Formula; Space group; Theory; Formation energy [eV per atom]
Au6Ag2Ge; Cmmm, #65; DFT-r2SCAN; 0.0
LaTeSe2O; P4/nmm, #129; DFT-PBEsol; -1.6